DFT (PBE) gives neutral H at an interstitial site in TiN (titanium mononitride) (32-site supercell) a maximum host-atom displacement of 0.184 Å.

DFT (r2SCAN) predicts that a neutral S interstitial in Hg2STe [P63mc] (32-atom cell) has a maximum host-atom displacement of 0.533 Å.

DFT (PBE) predicts that a neutral Cu interstitial in Zn2SSe [P3m1] (under +1% of biaxial strain in the (0001) plane, 36-atom cell) (remark: doubtful) has a maximum host-atom displacement of 0.146 Å.

DFT (PBEsol) predicts that the neutral Hg self-interstitial in As3 Hg1 Zn4 [P4/mmm] (32-site supercell) has a maximum host-atom displacement of 0.176 Å.

DFT-LDA predicts that neutral H at an interstitial site in As1 Cd2 O7 V1 [Cm] (33-site supercell) has a maximum host-atom displacement of 0.299 Å.

PBE+D3(BJ) gives neutral O at an interstitial site in Te (tellurium) [C2] (24-atom supercell at -2% (112̄0) epitaxial strain) a maximum host-atom displacement of 0.450 Å.

PBE+D3(BJ) gives neutral Li at an interstitial site in Ga4 Se1 Te3 [P3m1] (32-atom supercell at +2.25% (0001) epitaxial strain) a maximum host-atom displacement of 0.096 Å.

DFT (r2SCAN) gives a neutral vacancy on the N sublattice (next to 1 Si) in N8 Si3 Sn3 [P6̄] (28-site supercell) (remark: doubtful: the cell's symmetry or starting geometry may have kept it from a lower structure) a maximum host-atom displacement of 0.784 Å.

DFT (PBEsol) predicts that neutral C at an interstitial site in B20 cobalt monosilicide (32-site supercell) has a maximum host-atom displacement of 0.129 Å.

DFT (PBEsol) gives a neutral Cu interstitial in LiCl [R-3m] (under +1% of biaxial strain in the (111) plane, 32-atom cell) a maximum host-atom displacement of 0.328 Å.

DFT (r2SCAN) predicts that neutral Li at an interstitial site in alpha-boron [R3̄m] (48-site supercell) has a maximum host-atom displacement of 0.073 Å.

DFT (PBE) predicts that the neutral Se self-interstitial in ZnSe (zinc(II) selenide) [P6₄22] (24-site supercell) has a maximum host-atom displacement of 1.189 Å.

DFT (PBEsol) predicts that a neutral vacancy on the Al sublattice (3-fold site) in Al2 As1 Ga2 N3 [Pm] (32-site supercell) has a maximum host-atom displacement of 0.748 Å.

DFT (PBEsol) gives the neutral O self-interstitial in Nb1 O3 Ta1 [Cm] (30-site supercell) a maximum host-atom displacement of 1.056 Å.

DFT (r2SCAN) predicts that neutral Cu at an interstitial site in β-silver(I) telluride (24-site supercell) has a maximum host-atom displacement of 0.351 Å.

rVV10 predicts that neutral H at an interstitial site in alpha-tin(II) sulfide (32-site supercell) has a maximum host-atom displacement of 0.412 Å.

DFT (PBEsol) gives a neutral vacancy on the Ge sublattice in Ge1 Mg1 N1 Sb1 [P3m1] (36-site supercell) a maximum host-atom displacement of 0.396 Å.

DFT (PBE) predicts that a neutral H interstitial in LaAu2 [Imma] (24-atom cell) has a maximum host-atom displacement of 0.075 Å.

DFT (PBEsol) predicts that a neutral F interstitial in rutile SnO2 [P42/mnm] (24-atom cell) has a maximum host-atom displacement of 0.367 Å.

DFT (PBE) gives neutral H at an interstitial site in zinc blende SiGe (54-site supercell) a maximum host-atom displacement of 0.483 Å.

DFT (PBEsol) predicts that a neutral vacancy on the La sublattice in ThCr2Si2-type LaCo₂P₂ (25-site supercell) has a maximum host-atom displacement of 0.127 Å.

DFT (PBE) predicts that a neutral vacancy on the C sublattice (next to 2 C) in C3 Ge1 [P4̄m2] (32-site supercell) has a maximum host-atom displacement of 0.346 Å.

DFT (PBE) predicts that the neutral C self-interstitial in C2 Si1 Ta1 [P6₃mc] (32-site supercell) has a maximum host-atom displacement of 0.410 Å.

DFT (r2SCAN) gives a neutral vacancy on the O sublattice (site 6 of 6) in γ-tungsten(VI) oxide (32-site supercell) a maximum host-atom displacement of 0.239 Å.